Computed values

Calculations on Cd diffusion via vacancies in Ta in Im-3m (on Ta's site, paired with a vacancy of Ta) with PBEsol on r²SCAN geometries (remark: the same calculation in r2SCAN missed its lab check on differences between solutes) yield an activation energy of diffusion with equilibrium vacancies of 3.91 eV and a Q at fixed vacancy concentration of 0.63 eV.

Calculations on Sb diffusion via vacancies in TiC in Fm-3m (on Ti's site, paired with a vacancy of Ti, rich limits set by the pure elements or spontaneous vacancies, ignoring other compounds) with optB86b-vdW on r²SCAN geometries (remark: the same calculation in r2SCAN missed its lab check; a lower path may be missing; diffusion in real samples may be far faster) yield a Ti-rich activation energy for diffusion via equilibrium vacancies of 8.62 eV and a C-rich activation energy for diffusion via equilibrium vacancies of 7.76 eV.

With optB86b-vdW on r²SCAN geometries, we obtain for Rh diffusion via vacancies in AlTa2C in P6_3/mmc (on Al's site, paired with a vacancy of Al) (remark: the same calculation in r2SCAN missed its lab check; diffusion in real samples may be far faster) an E_a for diffusion, equilibrium c_v, vs. bulk Al of 3.77 eV.

Calculations on Sc diffusion via vacancies in Ti2N in P4_2/mnm (on Ti's site, paired with a vacancy of Ti, rich limits set by the pure elements or spontaneous vacancies, ignoring other compounds) with optB86b-vdW on r²SCAN geometries (remark: the same calculation in r2SCAN missed its lab check; diffusion in real samples may be far faster) yield a Ti-rich activation energy for diffusion via equilibrium vacancies of 6.13 eV and a N-rich activation energy for diffusion via equilibrium vacancies of 3.96 eV.

Calculations on Ca migration by the vacancy mechanism in Ti2AlC in P63/mmc (on Al's site, paired with a vacancy of Al) with optB86b-vdW on r²SCAN geometries (remark: the same calculation in r2SCAN missed its lab check; a structure wasn't relaxed in its final electronic state; diffusion in real samples may be far faster) yield an E_a for diffusion, equilibrium c_v, vs. bulk Al of 3.79 eV.

Calculations on Cd migration by the vacancy mechanism in W2C in P-31m (on W's site, paired with a vacancy of W, rich limits set by the pure elements or spontaneous vacancies, ignoring other compounds) with r2SCAN (remark: this method missed its lab check; diffusion in real samples may be far faster) yield a W-rich activation energy for diffusion via equilibrium vacancies of 4.31 eV and a C-rich activation energy for diffusion via equilibrium vacancies of 4.27 eV.

Calculations on Sc diffusion via vacancies in NbC in Fm-3m (on Nb's site, paired with a vacancy of Nb, rich limits set by the pure elements or spontaneous vacancies, ignoring other compounds) with r2SCAN (remark: this method missed its lab check; diffusion in real samples may be far faster) yield a Nb-rich activation energy for diffusion via equilibrium vacancies of 8.22 eV and a C-rich activation energy for diffusion via equilibrium vacancies of 8.16 eV.

With PBEsol on r²SCAN geometries, we obtain for Sn migration by the vacancy mechanism in NbN in P-6m2 (on N's site, paired with a vacancy of N, rich limits set by the pure elements or spontaneous vacancies, ignoring other compounds) (remark: the same calculation in r2SCAN missed its lab check; an upper bound; diffusion in real samples may be far faster) a Nb-rich activation energy for diffusion via equilibrium vacancies of 5.13 eV and a N-rich activation energy for diffusion via equilibrium vacancies of 7.79 eV.

Calculations on Y diffusion via vacancies in CoSi2 in Fm-3m (on Co's site, paired with a vacancy of Co, rich limits set by the pure elements or spontaneous vacancies, ignoring other compounds) with PBEsol on r²SCAN geometries (remark: the same calculation in r2SCAN missed its lab check; diffusion in real samples may be far faster) yield a Co-rich activation energy for diffusion via equilibrium vacancies of 3.48 eV and a Si-rich activation energy for diffusion via equilibrium vacancies of 1.74 eV.

Calculations on Ga diffusion via vacancies in Al3Ru2 in I4/mmm (on Ru's site, paired with a vacancy of Ru, rich limits set by the pure elements or spontaneous vacancies, ignoring other compounds) with RPBE on r²SCAN geometries (remark: the same calculation in r2SCAN missed its lab check; an upper bound; diffusion in real samples may be far faster) yield a Ru-rich activation energy for diffusion via equilibrium vacancies of 5.00 eV and an Al-rich activation energy for diffusion via equilibrium vacancies of 3.32 eV.

Calculations on La diffusion via vacancies in VN in P-6m2 (on V's site, paired with a vacancy of V, rich limits set by the pure elements or spontaneous vacancies, ignoring other compounds) with r2SCAN (remark: this method missed its lab check; a structure wasn't relaxed in its final electronic state; diffusion in real samples may be far faster) yield a V-rich activation energy for diffusion via equilibrium vacancies of 5.72 eV and a N-rich activation energy for diffusion via equilibrium vacancies of 3.01 eV.

With r2SCAN, we obtain for Cd migration by the vacancy mechanism in TiN in Fm-3m (on N's site, paired with a vacancy of N, rich limits set by the pure elements or spontaneous vacancies, ignoring other compounds) (remark: this method missed its lab check; diffusion in real samples may be far faster) a Ti-rich activation energy for diffusion via equilibrium vacancies of 3.26 eV and a N-rich activation energy for diffusion via equilibrium vacancies of 5.47 eV.

With PBEsol on r²SCAN geometries, we obtain for Rh diffusion via vacancies in Nb in Im-3m (on Nb's site, paired with a vacancy of Nb) (remark: the same calculation in r2SCAN missed its lab check on differences between solutes) an activation energy of diffusion with equilibrium vacancies of 4.25 eV and a Q at fixed vacancy concentration of 1.39 eV.

With optB86b-vdW on r²SCAN geometries, we obtain for Pd diffusion via vacancies in MoC in P-6m2 (on Mo's site, paired with a vacancy of Mo, rich limits set by the pure elements or spontaneous vacancies, ignoring other compounds) (remark: the same calculation in r2SCAN missed its lab check; diffusion in real samples may be far faster) a Mo-rich activation energy for diffusion via equilibrium vacancies of 8.66 eV and a C-rich activation energy for diffusion via equilibrium vacancies of 8.21 eV.

Calculations on Ni diffusion via vacancies in Mo3Si in Pm-3n (on Mo's site, paired with a vacancy of Mo, rich limits set by the pure elements or spontaneous vacancies, ignoring other compounds) with PBEsol on r²SCAN geometries (remark: the same calculation in r2SCAN missed its lab check; an upper bound; diffusion in real samples may be far faster) yield a Mo-rich activation energy for diffusion via equilibrium vacancies of 4.01 eV and a Si-rich activation energy for diffusion via equilibrium vacancies of 3.51 eV.

With PBEsol on r²SCAN geometries, we obtain for Ti diffusion via vacancies in AlOs in Pm-3m (on Al's site, paired with a vacancy of Al, rich limits set by the pure elements or spontaneous vacancies, ignoring other compounds) (remark: the same calculation in r2SCAN missed its lab check; diffusion in real samples may be far faster) an Os-rich activation energy for diffusion via equilibrium vacancies of 6.70 eV and an Al-rich activation energy for diffusion via equilibrium vacancies of 7.41 eV.

With r2SCAN, we obtain for La diffusion via vacancies in AlNi in Pm-3m (on Ni's site, paired with a vacancy of Ni, rich limits set by the pure elements or spontaneous vacancies, ignoring other compounds) (remark: this method missed its lab check; may not be converged with the cell's size; diffusion in real samples may be far faster) a Ni-rich activation energy for diffusion via equilibrium vacancies of 2.55 eV and an Al-rich activation energy for diffusion via equilibrium vacancies of 1.50 eV.

Calculations on Cr diffusion via vacancies in Zr in P6_3/mmc (on Zr's site, paired with a vacancy of Zr) with RPBE on r²SCAN geometries (remark: the same calculation in r2SCAN missed its lab check on differences between solutes) yield an activation energy of diffusion with equilibrium vacancies of 2.79 eV and a Q at fixed vacancy concentration of 0.74 eV.

Calculations on Os diffusion via vacancies in TiRu in Pm-3m (on Ti's site, paired with a vacancy of Ti, rich limits set by the pure elements or spontaneous vacancies, ignoring other compounds) with r2SCAN (remark: this method missed its lab check; may not be converged with the cell's size; an upper bound; diffusion in real samples may be far faster) yield a Ru-rich activation energy for diffusion via equilibrium vacancies of 4.80 eV and a Ti-rich activation energy for diffusion via equilibrium vacancies of 6.50 eV.

Calculations on Zn migration by the vacancy mechanism in RhAl in Pm-3m (on Al's site, paired with a vacancy of Al, rich limits set by the pure elements or spontaneous vacancies, ignoring other compounds) with optB86b-vdW on r²SCAN geometries (remark: the same calculation in r2SCAN missed its lab check; diffusion in real samples may be far faster) yield a Rh-rich activation energy for diffusion via equilibrium vacancies of 2.03 eV and an Al-rich activation energy for diffusion via equilibrium vacancies of 3.76 eV.

With RPBE on r²SCAN geometries, we obtain for In diffusion via vacancies in NiSi2 in Fm-3m (on Si's site, paired with a vacancy of Si, rich limits set by the pure elements or spontaneous vacancies, ignoring other compounds) (remark: the same calculation in r2SCAN missed its lab check; an upper bound; diffusion in real samples may be far faster) a Ni-rich activation energy for diffusion via equilibrium vacancies of 1.16 eV and a Si-rich activation energy for diffusion via equilibrium vacancies of 1.63 eV.

Calculations on Sb migration by the vacancy mechanism in IrSi in Pnma (on Si's site, paired with a vacancy of Si, axes b < a < c, rich limits set by the pure elements or spontaneous vacancies, ignoring other compounds) with optB86b-vdW on r²SCAN geometries (remark: the same calculation in r2SCAN missed its lab check; an upper bound; diffusion in real samples may be far faster) yield an Ir-rich activation energy for diffusion via equilibrium vacancies of 3.20 eV and a Si-rich activation energy for diffusion via equilibrium vacancies of 4.50 eV.

Calculations on Rh diffusion via vacancies in TaN in P-62m (on Ta's site, paired with a vacancy of Ta, rich limits set by the pure elements or spontaneous vacancies, ignoring other compounds) with PBEsol on r²SCAN geometries (remark: the same calculation in r2SCAN missed its lab check; may not be converged with the cell's size; diffusion in real samples may be far faster) yield a Ta-rich activation energy for diffusion via equilibrium vacancies of 6.59 eV and a N-rich activation energy for diffusion via equilibrium vacancies of 3.90 eV.

With RPBE on r²SCAN geometries, we obtain for Sn diffusion via vacancies in Ti3SiC2 in P6_3/mmc (on Si's site, paired with a vacancy of Si) (remark: the same calculation in r2SCAN missed its lab check; diffusion in real samples may be far faster) an E_a for diffusion, equilibrium c_v, vs. bulk Si of 2.76 eV.